| formula | symmetry | method | DOS near E_F (about ±0.4 eV) [states/eV per atom] |
|---|---|---|---|
| B1-molybdenum mononitride | Fm-3m | r²SCAN | 0.838 |